DFT results

Crystal  System  Functional  Remark  Intrinsic-atomic-orbital (IAO) charge of C (ground state) [e]
SiO2 on the basal planes of 4H-SiC  added C atom (bonded to 1 C at 1.25 Å and 2 Si at 1.88 to 1.99 Å; 4.2 Å into the 4H-SiC from the interface at the Si face (0001) of 4H-SiC) at interstitial C (charge +2; 4.2 Å into the 4H-SiC from the interface at the Si face (0001) of 4H-SiC) in a stack  HSE  one small model of the interface  -0.26